Calculated properties

Crystal; Space group; Case; Functional; Remark; Result
4H-SiC; P63mc; N on C's site next to O on C's site, on the hexagonal site of C and the quasi-cubic site of C, net spin 0 μB at charge +1 and 1 μB at charge 0, in a metastable form at charge +1; HISS; "one charge is never the lowest (negative U); from an extrapolated curve; such values missed their lab check"; Franck–Condon energy E_FC in final charge state 0, from the ground-state geometry of initial charge state +1 1.08 eV
monoclinic gallia; -; vacancy–Zr complex (V_Ga–Zr_Ga), on the Ga site with 4 O neighbours at a mean 1.84 Å and the Ga site with 4 O neighbours at a mean 1.84 Å, net spin 2 μB at charge +2 and 1 μB at charge +1; r²SCAN; "the same atoms are lower as another defect; one charge is never the lowest (negative U); the spin is unsure; the pair isn't bound at some charges; from an extrapolated curve; such values missed their lab check"; Franck–Condon energy E_FC in final charge state +2, from the ground-state geometry of initial charge state +1 1.17 eV
monoclinic hafnium dioxide; P2₁/c; vacancy–vacancy complex (V_O–V_O), on the O site with 4 Hf neighbours at a mean 2.20 Å and the O site with 3 Hf neighbours at a mean 2.08 Å, net spin 0 μB at charge +2 and 1 μB at charge +1, in a metastable form at charge +2; DD-r2SCAN; "the pair isn't bound at some charges; such values missed their lab check"; "Franck–Condon energy E_FC in final charge state +2, from the ground-state geometry of initial charge state +1 0.85 eV; Huang–Rhys factor for lattice relaxation after the charge-state change +1 → +2, evaluated in charge state +2 28; energy of the effective phonon mode at charge +2, 1D configuration coordinate for the +2/+1 transition 23 meV; Franck–Condon energy E_FC in final charge state +1, from the ground-state geometry of initial charge state +2 0.84 eV; Huang–Rhys factor for lattice relaxation after the charge-state change +2 → +1, evaluated in charge state +1 28; energy of the effective phonon mode at charge +1, 1D configuration coordinate for the +2/+1 transition 23 meV"